monoclinic O13P2Te4 (P2_1/c) by r2SCAN+rVV10 shifted to the HSE06 gap => refractive index at long wavelengths 2.01, electronic permittivity 4.03, refractive index at 589 nm 2.06, birefringence at long wavelengths 0.055, birefringence at 589 nm 0.060, Abbe number 28
orthorhombic Cu2F8Zr (I222) by r²SCAN => net magnetic moment 0.0 μB/atom
tetragonal Au2InMgSr (I-4m2) by r²SCAN => colour CIELAB (L*) 87, colour CIELAB (a*) 4, colour CIELAB (b*) 13, colour CIELAB (C*) 14
Rb3AlS3 (C2/m) by r2SCAN+rVV10 => mean Bader basin volume (Rb) 29.3 Å³, mean Bader basin volume (Al) 5.3 Å³, mean Bader basin volume (S) 39.9 Å³